First-principles data

tetragonal ZrTiC₂ [P4/mmm], neutral C-site vacancy (VC) (next to 2 Ti and 4 Zr), 32-site supercell | PBE | mean density of states in a window of roughly ±0.4 eV centred on EF 0.227 states/eV per atom
tetragonal Pd₅InP [P4/mmm] | PBEsol | mean density of states in a window of roughly ±0.4 eV centred on EF 0.200 states/eV per atom
rhombohedral Zr₂Ti₃N₅ [R3̄m], substitutional Ta on the Zr site (TaZr), 1 of 8 replaced | r²SCAN | mean density of states in a window of roughly ±0.4 eV centred on EF 0.377 states/eV per atom
hexagonal Ge₅C [P6̄2m], substitutional As on the C site (AsC), with 25% arsenic | r²SCAN (remark: doubtful) | mean density of states in a window of roughly ±0.4 eV centred on EF 0.167 states/eV per atom
tetragonal Pt₈In₂As [P4/mmm], substitutional Pb on the In site (PbIn), 1 of 8 replaced | r²SCAN | mean density of states in a window of roughly ±0.4 eV centred on EF 0.415 states/eV per atom
cubic Sn₃Ge₅ [P4̄3m] | LAK | mean density of states in a window of roughly ±0.4 eV centred on EF 0.029 states/eV per atom
hexagonal Si₂CGe [P6₃mc] | LDA | mean density of states in a window of roughly ±0.4 eV centred on EF 0.197 states/eV per atom
BaIrAgIn2 [I4mm] | TPSS | mean density of states in a window of roughly ±0.4 eV centred on EF 0.598 states/eV per atom
monoclinic Ta₃W₃C₅ [Cm] | r²SCAN | mean density of states in a window of roughly ±0.4 eV centred on EF 0.354 states/eV per atom
NiAs-type TiAs [P63/mmc], Cr substituting for Ti, under -0.8% of biaxial strain in the (0001) plane, 1 in 18 | PBEsol | mean density of states in a window of roughly ±0.4 eV centred on EF 0.765 states/eV per atom | spin polarization ratio near the Fermi energy -0.16 % | maximum local spin moment 2.181 μB
monoclinic NbTi₃Si₃Ge [Pm] | r²SCAN | mean density of states in a window of roughly ±0.4 eV centred on EF 0.522 states/eV per atom
orthorhombic LiCd₅Ag₆Sn₄ [Fmm2] | PBE | mean density of states in a window of roughly ±0.4 eV centred on EF 0.343 states/eV per atom | Li₃Ag₃Sn₂–Cd₃Ag₃Sn₂ mixing energy (Pmm2 endmembers as reference) -0.137 meV per atom
tetragonal KAu₄Sn₂ [I4/mcm] | r²SCAN | mean density of states in a window of roughly ±0.4 eV centred on EF 0.330 states/eV per atom
hexagonal La₃Y [P6₃/mmc] | PBE | mean density of states in a window of roughly ±0.4 eV centred on EF 1.773 states/eV per atom
Hf5Ga3 [P63/mcm], neutral Hf vacancy (15-fold site), 32-atom cell | PBEsol (remark: doubtful: the average over energy may be far from the value at the Fermi level itself, and can even change the other way) | mean density of states in a window of roughly ±0.4 eV centred on EF 0.750 states/eV per atom
ZrN [I4/mmm], C substituting for N, under -0.75% of biaxial strain in the (001) plane, 6.25% C | PBEsol | mean density of states in a window of roughly ±0.4 eV centred on EF 0.315 states/eV per atom
tetragonal CsO₂ [I4/mmm], neutral interstitial O (Oᵢ), -2% biaxial strain in the (001) plane, 24-atom supercell | LDA | mean density of states in a window of roughly ±0.4 eV centred on EF 1.164 states/eV per atom
C15 YIr₂, neutral Y-site vacancy (VY), 24-site supercell | LDA | mean density of states in a window of roughly ±0.4 eV centred on EF 0.795 states/eV per atom
Ti2TaNbNi4Al8 [Fmm2] | PBE | mean density of states in a window of roughly ±0.4 eV centred on EF 0.770 states/eV per atom | TiTaNi₂Al₄–TiNbNi₂Al₄ mixing energy (Pmm2 endmembers as reference) -0.490 meV per atom
WRu [P-6m2], neutral W-on-Ru antisite, 36-atom cell | PBE | mean density of states in a window of roughly ±0.4 eV centred on EF 0.910 states/eV per atom
trigonal HfNbSnS₆ [P3m1] | optB88-vdW | mean density of states in a window of roughly ±0.4 eV centred on EF 0.248 states/eV per atom
B2 MgSc, substitutional Pb on the Mg site (PbMg), 1 of 16 replaced | PBEsol | mean density of states in a window of roughly ±0.4 eV centred on EF 1.063 states/eV per atom
trigonal In₆N₅P [P3m1], substitutional Sn on the In site (SnIn) (site 6 of 6), with 5.56% tin | PBE+D3 | mean density of states in a window of roughly ±0.4 eV centred on EF 0.086 states/eV per atom
tetragonal PdNiGe [P4/nmm], substitutional Co on the Ni site (CoNi), with 25% cobalt | PBEsol | mean density of states in a window of roughly ±0.4 eV centred on EF 0.257 states/eV per atom